compound	space group	method	maximum principal index of refraction at λ = 450 nm
lanthanum iodide	R-3c	r2SCAN with the gap of HSE06, with independent particles	2.22
Be3AlPSe3	R3m	r2SCAN with the gap of HSE06, with independent particles	2.63
AlC4NSi4	Cmc21	r2SCAN with the gap of HSE06, with independent particles	2.57
Li3BaSrNbN4	Cc	r2SCAN with the gap of HSE06, with independent particles	2.55